Calculated properties

6H-carborundum [P63mc], +1% isotropic strain within the (11-20) plane by DFT-PBEsol => lowest Γ-point phonon frequency excluding acoustic modes (imaginary reported as negative) 138.2 cm^-1, mean high-frequency relative permittivity 7.231, n_∞ (orientational average) 2.689 [lab value: unstrained SiC (6H, P63mc): electronic permittivity 6.7 (300 K), refractive index 2.6894 (at 498 nm)]
cadmium indium selenide (CdIn2Se4) [I4/m] by PBEsol+D3(BJ) => lowest Γ-point phonon frequency excluding acoustic modes (imaginary reported as negative) 47.73 cm^-1